DFT results

1. polar Pca2₁ phase of ZrO₂ with 12.5 cat.% Gd and F on 6.25% of anion sites, σ = 0, Zr₂₈Gd₄O₆₀F₄ SQS (one configuration), monodomain, direction 1 = longest axis, direction 3 = +P defined from the fluorite structure: HSE06 (remark: not checked against measurements) C11 323 GPa, C22 372 GPa, C33 369 GPa, C23 128 GPa, C13 98 GPa, C12 126 GPa